Calculated properties

HfZrTi2O8 (Pm) was studied in HSEsol (remark: doubtful: it includes the strain energy of another functional's geometry), where its alloy formation enthalpy from the P21/m parent compounds ZrTiO4 and HfTiO4 equals 0.179 meV per atom.